Computed values

Zr3Ni2RhGa3 [P-62m]; r2SCAN; plasma frequency ωp 2.74 eV; root mean square (RMS) electron velocity on the Fermi surface 3.19 ×10⁵ m/s; ρλ 23.2 ×10⁻¹⁶ Ω m²; ħω_p,min 1.15 eV; maximum plasma energy ħω_p 4.45 eV; ρ0λ along the best axis 9.22 ×10⁻¹⁶ Ω m²